formula  symmetry  system  functional  remark  result
Ta2Rh2GaAl  P-6m2  -  optB88-vdW  -  density of states within about 0.2 eV of the Fermi level 0.523 states/eV per atom
EuCuAs  I41md  -  DFT (PBEsol)  -  volume 20.1 Å³ per atom
Pb3S2Se  C2/c  -  GAM  -  volume 30.0 Å³ per atom
Gd₃In₅O₁₂  Ia3̄d, cubic  -  PBEsol+SOC  -  net moment 1.04 μB per atom
Y₃PSb₂  P3̄m1, trigonal  +1.5% biaxial strain in the (0001) plane  rev-vdW-DF2  -  density of states within about 0.2 eV of the Fermi level 0.159 states/eV per atom
ordered Ga₀.₈₇₅Al₀.₁₂₅Se  P3m1, trigonal  -  DFT (LDA)  doubtful: it includes the strain energy of another functional's geometry  energy of formation -0.57 eV per atom
MoCr₃Al₂C₂  P3m1, trigonal  +1% biaxial strain in the (10-10) plane  hybrid DFT (HSE06)  -  volume 11.4 Å³ per atom
CSi₅  R32, rhombohedral  -1% biaxial strain in the (0001) plane  hybrid DFT (HSE06)  -  volume 15.8 Å³ per atom
Ag₃AlS₄  Pc, monoclinic  -  r2SCAN-L  -  density of states within about 0.4 eV of the Fermi level 0.607 states/eV per atom
C₂₀Br₁₄N₄  P1̄, triclinic  at 3 GPa  PBEsol+D3(BJ)  doubtful  hole mass (harmonic mean over directions) 1.821 m_e
Ta₈Ru  I4/mmm, tetragonal  -  PET-OMAD-S (machine-learned potential)  -  lowest optical phonon at the zone centre (negative if imaginary) 77.30 cm⁻¹
Ni₂AgS₄  P2/m, monoclinic  -  hybrid DFT (HSE06)  -  calculated band gap 0.00 eV